Calculated properties

With DFT (r2SCAN), we obtain for an In atom (neighbours O at 2.02, 2.06, 2.15, 2.15 and 2.34 Å; nearest metal Ga at 3.11 Å; 4.47 Å from the defect) at an O vacancy (charge +1; the missing O was bonded to 1 Ga and 3 Zn; nearest metals Ga at 1.8 Å, Zn at 2.5 Å, Zn at 2.5 Å, Zn at 2.7 Å and Zn at 3.7 Å) in low-density non-crystalline InGaZnO₄ (mass density 5.24 g/cm³) (remark: a learned potential made the glass; this form is never the stable one in HSE06) an integrated s spin density within the atom's PAW sphere of 0.002 electrons, a p-orbital spin population in the atom's PAW sphere of 0.002 electrons and an atomic d spin population ρd within the PAW radius of 0.001 electrons.